| formula | space group | system | method | result |
|---|---|---|---|---|
| WZrSi | Pnma, No. 62 | (001) slab, film 8.2 angstroms in thickness | MGGAC | electronic DOS in a window of about ±0.2 eV centered on the Fermi energy 0.680 states/eV per atom |
| orthorhombic Co2Si | - | - | v2-sregTM | electronic DOS in a window of about ±0.4 eV centered on the Fermi energy 0.758 states/eV per atom; spin polarization around the Fermi energy -7.07 %; maximum local spin moment 0.742 μ_B |
| EuCd11 | I41/amd | neutral Cd interstitial, 24-atom cell | PBEsol | electronic DOS in a window of about ±0.4 eV centered on the Fermi energy 0.613 states/eV per atom; spin polarization around the Fermi energy 51.41 %; cell spin magnetic moment 14 μ_B; maximum local spin moment 6.861 μ_B |
| Ir6TiMg5 | Immm, No. 71 | (001) slab, film 19.5 angstroms in thickness | r2SCAN | ⟨d_NN⟩ 2.628 Å; slab thickness d between the centres of the outermost atoms 17.92 Å; minimum nearest-neighbour distance 2.505 Å |